DFT results

BaBe2(PO4)2 (space group P21/c) by r²SCAN -> static relative permittivity 6.5
NaScC2N4 (space group P2/m, #10) by r²SCAN+rVV10 -> static relative permittivity 12.0